DFT results

PBEsol on HSE06 geometries run on 3C-SiC (space group F-43m, no. 216), boron–boron complex (BSi–BSi), 3C polytype, charge -1, spin 1/2, about Cs symmetry, nucleus: C with 4 Si at 1.88 to 1.90 Å, 2.96 Å from the atom with the most spin, mean of 2 alike finished: isotropic ¹³C hyperfine coupling constant = 11.8 MHz, dipolar part of the ¹³C hyperfine interaction, (A∥ − A_iso)/2 = 4.15 MHz, local spin population from Voronoi analysis = 0.039 electrons
PBEsol on rescaled r2SCAN geometries run on MoSi2 (space group I4/mmm, no. 139), freestanding 1.19-nm-thick (101)-oriented thin film, 12 atomic layers, both faces Si-terminated and cut 0.99 Å above the next Mo layer, with 7.4 O atoms/nm² adsorbed in an ordered layer on the top face, 300 K, current along [010] (remark: not checked against measurements) finished: ballistic conductance per unit width for a Fermi level shift of -0.2 eV = 8.23 G₀/nm, ballistic conductance per unit width for a Fermi level shift of -0.1 eV = 8.51 G₀/nm, ballistic conductance per unit width for a Fermi level shift of +0.1 eV = 5.77 G₀/nm, ballistic conductance per unit width for a Fermi level shift of +0.2 eV = 5.54 G₀/nm
r2SCAN with a full core hole run on amorphous Ga-Zn oxide (Ga:Zn = 1:1), O atom (of a hydroxyl; neighbours Zn at 2.04 Å (which has 4 O), Zn at 2.08 Å (4 O), Zn at 2.15 Å (4 O); H at 0.983 Å; 0.98 Å from the defect) at interstitial H (charge +1; as a hydroxyl; nearest metals Zn at 2.4 Å, Zn at 2.5 Å, Zn at 2.5 Å, Ga at 3.0 Å and Zn at 3.0 Å), 1 eV broadening, energy scale calibrated to ZnO's measured peak (remark: such values missed their lab check; a learned potential made the glass) finished: oxygen K-edge photoabsorption onset (defined by σ reaching 0.25 Mb) = 533.92 eV, absorption-weighted mean photon energy ⟨E⟩ at the O K edge from 528 to 548 eV = 539.08 eV, position of the 1st of 2 absorption peaks at the O K edge = 537.1 eV, O K-edge absorption peak energy (2nd of 2 peaks) = 540.8 eV
RPBE//r2SCAN+rVV10 run on initially bare rutile SnO2(110), after replacing 1.6 O per nm² by 2 F each, reaction O(surface) + 2 HF(g) → 2 F(surface) + H2O(g), 1.29 nm² cell (remark: not checked against measurements; sensitive to the slab's thickness) finished: mean ΔE_rxn from zero up to this coverage = -1.55 eV, mean differential reaction energy over the coverage step from 0.8 per nm² to this coverage = -1.58 eV
HISS run on interstitial H in amorphous In-Ga-Zn oxide (In:Ga:Zn = 2:2:1), 168-atom sample no. 7, Fermi level at the conduction band minimum, against ½H2 (remark: a learned potential made the glass; the activation energy is too high, to judge by measurements) finished: E_f + E_m (lowest formation energy, long-range migration barrier), q = +1 = 0.53 eV
DFT-HSE06 run on an O vacancy near the interface of Hf0.5Zr0.5O2/SiO2 on Si(001), 3.6 Å into the amorphous Hf0.5Zr0.5O2 from interface 2, the first interface of SiO2 with Hf0.5Zr0.5O2, at a site bonded to 1 Hf + 3 Zr (remark: one site in one model; the defect moves or rebonds away from this site) finished: total spin magnetisation in charge state +2 = 0.00 μB, shortest Zr-Hf distance across the vacancy in charge state +2 = 3.16 Å
DFT-HSE06 run on ordered Hf0.5Zr0.5O2 (space group Pc, no. 7), vacancy–scandium complex (VO–ScHf), polar orthorhombic phase, Hf and Zr in alternate (001) planes, charge +2, spin 1/2, on the O site with 2 Hf and 1 Zr at a mean 2.11 Å, about C1 symmetry, nucleus: Zr with 7 O at 2.09 to 2.22 Å, 2.17 Å from the atom with the most spin (remark: the isotropic part is numerically unsure by about 3 MHz; the isotropic part lacks core polarization) finished: ⁹¹Zr principal hyperfine coupling constant of smallest magnitude = 11.3 MHz, intermediate-magnitude principal value of the ⁹¹Zr hyperfine tensor = 11.7 MHz, ⁹¹Zr principal hyperfine coupling constant of largest magnitude = 13.2 MHz
DFT-PBEsol run on bare Mo(110) surface, band of the symmetric Ru-C stretch of CH2 bonded to C and Ru (one mode per cell) at the reacting site after the step Ru(dmbd)(CO)3 → Ru(dmbd)(CO)2* + CO* (dmbd = 2,3-dimethylbutadiene), 1.1 nm² cell (remark: the product may have lower forms) finished: average length of the bonds undergoing the stretching vibration = 2.165 Å